Simulation summary

the Sr-Ca-Rh compound Sr2Ca6Rh (Fm-3m) was studied in r2SCAN (remark: metallic, and in good metals electrons carry most of the heat), where its B/G ratio equals 1.91, its longitudinal sound velocity equals 3.52 km s⁻¹, its shear-wave speed cs equals 1.96 km s⁻¹, its average sound velocity equals 2.18 km s⁻¹, its Debye temperature θD equals 188 K and its κ_min equals 0.35 W/m-K.
Within r2SCAN, CaMg4Pd15 (P4/mmm) is found to have a wavelength of the reflectance dip of 620 nm and a reflectance R(λ_dip) of 55 %.